hafnium oxide (space group P4₂/nmc) was studied in LAK (remark: doubtful: it includes the strain energy of another functional's geometry), where its energy of formation equals -3.89 eV/atom. Experimentally, HfO2 (monoclinic, P21/c) has a formation enthalpy of -1144.7 kJ/mol (298 K). Bi substituting for Se in WVS2Se2 (space group P-6m2) (1 in 8) was studied in PBE+D3(BJ), where its substitution energy equals 1.44 eV.